Computed values

Calculations on CaFe2O4-type BaDy2O4 with r2SCAN meta-GGA (remark: 4f levels left out) yield a calculated band gap of 3.78 eV.
Calculations on ordered CdSe0.75S0.25 (Pmm2) with G0W0 with spin-orbit coupling yield a calculated band gap of 1.73 eV.